crystal & case & theory & remark & result \\
\hline
unsupported 6-cation-layer Hf₀.₅Zr₀.₅O₂ (110) slab cleaved from the tetragonal P42/nmc phase & indices in the a, b, c = 3.6, 3.6, 5.2 Å setting, Hf/Zr alternating plane by plane, after adsorption of 3 H₂O per side per 26 Å² cell & one-shot HSE06 on r²SCAN+rVV10 orbitals and geometries & the same calculation in r2SCAN+rVV10 missed its lab check & γ_surf (mean of both faces, relative to the crystal and free H2O at 0 K) -0.4 J/m²; ΔE_ads per H₂O vs. the bare slab (exothermic if negative) -1.195 eV \\
free-standing (001) slab of monoclinic (P21/c) HfO₂ with 6 cation layers & O → NH substitution, 1 per 26 Å² on each side & LDA on r²SCAN+rVV10 geometries & not checked against measurements & γ_surf (mean of both faces, relative to the crystal and free NH3 and H2O at 0 K) 2.6 J/m²; E_rel w.r.t. bulk monoclinic P21/c, NH₃(g) and H₂O(g) at 0 K 706.5 meV per cation; reaction energy relative to the bare film per O replaced by NH, with NH₃ consumed and H₂O released (negative if favorable) 0.967 eV \\
free-standing (110) slab of polar orthorhombic (Pca21) ZrO₂ with 8 cation layers & c as polar axis, peroxo groups on both surfaces from 1 additional O per 37 Å² on each & r²SCAN+rVV10 & not checked against measurements & γ_surf (mean of both faces, relative to the crystal and free O2 at 0 K) 1.8 J/m²; total energy referenced to the bulk monoclinic (P21/c) crystal and isolated O₂ molecules at T = 0 K 570.8 meV per cation; bulk energy of the parent phase with respect to monoclinic P21/c bulk 34.8 meV per cation; energy of the peroxide-bearing film minus that of the bare film and the O₂ consumed, per added O -0.085 eV; size of the vacuum-level shift from one face to the other 0.01 eV; ionisation energy minus that of the adsorbate-free film (taken from the bulk valence band edge, mean of both sides) 0.52 eV \\